Simulation summary

r2SCAN+rVV10 gives Au₂Ca (space group Imma) a formation energy per atom of -0.72 eV per atom.